PET-OMat-S (machine-learned potential) run on full-Heusler Fe₂TiSi finished: volume per atom = 11.5 Å³ per atom
TASK run on Rb₂SCl₆ [No. 225], +0.5% uniaxial strain along [111] finished: calculated VBM–CBM gap = 2.68 eV
DFT-r2SCAN run on TiSe2 [P21/c] finished: frequency of the lowest Γ-point optical mode (negative values denote imaginary frequencies) = 45.40 cm^-1
LAK run on CoCrTa₂ [No. 225] finished: formation energy = 0.00 eV per atom